Calculations on Si3H8(ads) → SiH3SiHSiH3(ads) + H(ads) on Si-terminated tetragonal MoSi2(112) with optB88-vdW//rev-vdW-DF2 (remark: the same calculation in rev-vdW-DF2 missed its lab check) yield an activation barrier from the adsorbed reactant of 0.46 eV and an energy of the transition state relative to the gas-phase reactant of -0.18 eV.

Calculations on atomic F on bare beta-Mo2N(001) (coverage 0.69 per nm²) with r2SCAN+rVV10 (remark: the surface is metastable, as it has a lower form; a bond of the surface opens) yield a deformation energy of the surface of 0.16 eV, an interaction energy of the deformed adsorbate and surface of -5.46 eV, a nonlocal dispersion term of the adsorption energy of -0.04 eV, a zero-point energy change on adsorption of 0.05 eV and a highest harmonic wavenumber of the adsorbate of 569 cm-1.